Bi₂ScIrO₈ (space group #65) by DFT-r2SCAN → EFG tensor eigenvalue V_zz for Ir 15.8 ×10²¹ V/m², EFG asymmetry (Ir) 0.54, absolute value of eQV_zz/h at the iridium nucleus 311 MHz, highest zero-field quadrupole resonance frequency of the Ir nuclei 163 MHz
CrRhIr₆ (space group #123) by r²SCAN + spin-orbit coupling → MCA constant 0.96 MJ/m³, magnetocrystalline anisotropy energy 0.67 meV per magnetic atom
CuBSe₂ (space group #12), for T = 300 K by DFT-r2SCAN → four-phonon percentage of the total scattering rate of heat-carrying phonons 27
Mg₂Ir₂Ga (space group #127), recoil-free γ-ray resonance absorption by iridium-193 by DFT-r2SCAN → electric quadrupole splitting at the iridium nucleus -1.24 mm/s, EFG tensor eigenvalue V_zz for Ir -7.45 ×10²¹ V/m², EFG asymmetry (Ir) 0.69
ScMn₆P₄ (space group #187) by r²SCAN + spin-orbit coupling → MCA constant 0.35 MJ/m³, magnetocrystalline anisotropy energy 0.052 meV per magnetic atom
KH₄C₂PO₆ (space group #4) by DFT-r2SCAN → root mean square displacement (RMSD) of K along the crystallographic a axis at 298 K 0.153 angstrom, u_rms(K) along b at 298 K 0.160 angstrom, root mean square atomic displacement (K, ∥ c, 298 K) 0.148 angstrom, root mean square displacement (RMSD) of H along the crystallographic a axis at 298 K 0.199 angstrom, u_rms(H) along b at 298 K 0.187 angstrom, root mean square atomic displacement (H, ∥ c, 298 K) 0.185 angstrom
Na2BO2(OH) (space group Pnma), at 300 K by DFT-r2SCAN → frequency at 90% cumulative lattice thermal conductivity 230 cm^-1
CaLaAg (space group I4mm) by DFT-r2SCAN → plasma frequency ω_p 2.66 eV, root mean square (RMS) electron velocity on the Fermi surface 3.48 ×10⁵ m/s, ρλ 26.0 ×10⁻¹⁶ Ω m², plasma frequency along the direction where it is lowest 1.03 eV, ω_p,max 3.18 eV, product of resistivity and electron mean free path along the most favourable axis 18.7 ×10⁻¹⁶ Ω m²
BaTi₂F₁₀ (space group #15), Nb at the Ti position (Nb(Ti)), in the growth environment that most promotes this defect by r²SCAN with HSE06 band edges (remark: further charges may be stable) → energy of defect formation with the Fermi level at the gap centre -2.04 eV
Cs₄NaHg₃F₁₂ (space group #229) by DFT-r2SCAN → EFG tensor eigenvalue V_zz for Hg -10.6 ×10²¹ V/m²
LiBiCu₂O₄ (space group #129) by DFT-r2SCAN → antiferromagnetic ordering temperature 50 K, T_MF 98 K, total magnon bandwidth W_mag 112 meV, maximum magnon velocity v_max 55 km/s, velocity of the slowest spin waves 24 km/s
Ba₂HfO₄ (space group #139), Nb at the Hf position (Nb(Hf)), in the growth environment that most promotes this defect by r²SCAN with HSE06 band edges → formation energy (charge +1, Fermi level at VBM) -3.75 eV, formation energy (charge 0, Fermi level at VBM) 0.24 eV, formation energy (charge -1, Fermi level at VBM) 4.75 eV, formation energy (charge -2, Fermi level at VBM) 9.59 eV
MgTiNi₂Sb₂ (space group #122) by DFT-r2SCAN → polaron mass for holes 0.80 m₀
Ag6AuIn (space group P4/mmm) by DFT-r2SCAN → EFG tensor eigenvalue V_zz for Au 1.67 ×10²¹ V/m², EFG asymmetry (Au) 0.00, absolute value of eQV_zz/h at the gold nucleus 22.0 MHz, highest zero-field quadrupole resonance frequency of the Au nuclei 11.0 MHz
VRuPt2 (space group Pmmn) by DFT-r2SCAN → mean spins by Hirshfeld partitioning (V) 0.75 μB
Rh₂IrPt₂ (space group #71), recoil-free γ-ray resonance absorption by iridium-193 by DFT-r2SCAN → electric quadrupole splitting at the iridium nucleus -0.15 mm/s, EFG tensor eigenvalue V_zz for Ir -0.97 ×10²¹ V/m², EFG asymmetry (Ir) 0.31
FeSi4P4 (space group P1), Ge on P's site, site 1a at 0.63 0.4 0.12, in the growth that favours it most by r²SCAN with HSE06 band edges → formation energy (charge +1, Fermi level at VBM) 0.59 eV
CaCu5-type lanthanum pentanickel by r²SCAN + spin-orbit coupling → m_orb(La) for M ∥ a -0.007 μ_B
marinite lithium manganese sulfate, for T = 300 K by r²SCAN+U → phononic part of the thermal conductivity 2.6 W m⁻¹ K⁻¹, lattice thermal conductivity κ_pure of isotopically pure material 2.6 W m⁻¹ K⁻¹, lattice thermal conductivity κ_L for 100 nm grains 2.2 W m⁻¹ K⁻¹, phonon thermal diffusivity 1.2 mm²/s, heat-capacity-weighted anharmonic phonon linewidth as a percentage of frequency 2.9
rhombohedral cadmium chloride (0001) on top of tetragonal bismuth oxytelluride (101) by r²SCAN+rVV10 with HSE06 band edges (remark: this method missed its lab check) → CBO (CdCl₂ − Bi₂O₂Te) 0.19 eV
Ag₂AuF₆ (space group #15) by DFT-r2SCAN → EFG tensor eigenvalue V_zz for Au -11.6 ×10²¹ V/m², EFG asymmetry (Au) 0.58, absolute value of eQV_zz/h at the gold nucleus 153 MHz, highest zero-field quadrupole resonance frequency of the Au nuclei 80.9 MHz
Y₂IrO₆ (space group #14) by DFT-r2SCAN → EFG tensor eigenvalue V_zz for Ir -8.10 ×10²¹ V/m², EFG asymmetry (Ir) 0.38, absolute value of eQV_zz/h at the iridium nucleus 160 MHz, highest zero-field quadrupole resonance frequency of the Ir nuclei 81.9 MHz
Fe₅Rh₄Ir (space group #123), recoil-free γ-ray resonance absorption by iridium-193 by DFT-r2SCAN → electric quadrupole splitting at the iridium nucleus 0.05 mm/s, EFG tensor eigenvalue V_zz for Ir 0.34 ×10²¹ V/m², EFG asymmetry (Ir) 0.00
Mn₄CoIrSi₂ (space group #115) by r²SCAN + spin-orbit coupling → local orbital moment on Co for spin quantisation along the c axis 0.032 μ_B, m_orb(Co) for M ∥ a 0.042 μ_B
KTeF₆ (space group #166) by DFT-r2SCAN → E_above_hull 91 meV per atom, cohesive energy (E_coh) 3.43 eV per atom, crystal density 3.65 g/cc, heat of formation with spin-orbit effects included -2.366 eV per atom
SrAu₄Te (space group #216) by DFT-r2SCAN → EFG tensor eigenvalue V_zz for Au -27.6 ×10²¹ V/m², EFG asymmetry (Au) 0.00, absolute value of eQV_zz/h at the gold nucleus 365 MHz, highest zero-field quadrupole resonance frequency of the Au nuclei 183 MHz
TaCuAu (space group P-6m2) by DFT-r2SCAN → EFG tensor eigenvalue V_zz for Au 13.9 ×10²¹ V/m², EFG asymmetry (Au) 0.00, absolute value of eQV_zz/h at the gold nucleus 184 MHz, highest zero-field quadrupole resonance frequency of the Au nuclei 92.1 MHz
LiNbO3-type zinc metagermanate by DFT-r2SCAN (remark: signs depend on the cell's orientation) → electro-optic coefficient r13 -0.20 pm/V
FePt₄Au (space group #123) by r²SCAN + spin-orbit coupling → local orbital moment on Fe for spin quantisation along the c axis 0.065 μ_B, m_orb(Fe) for M ∥ a 0.068 μ_B
La₃IrIn (space group #11), recoil-free γ-ray resonance absorption by iridium-193 by DFT-r2SCAN → electric quadrupole splitting at the iridium nucleus -6.30 mm/s, EFG tensor eigenvalue V_zz for Ir -40.7 ×10²¹ V/m², EFG asymmetry (Ir) 0.14
Cs₃(B₁₂H₁₂)I (space group #166), for T = 300 K by DFT-r2SCAN → median lifetime of heat-carrying phonons 2.2 ps
Na2Li2B2O5 (space group Cmcm), at 300 K by DFT-r2SCAN → four-phonon percentage of the total scattering rate of heat-carrying phonons 22, coherences' conductivity κ_C as a percentage of total lattice thermal conductivity 20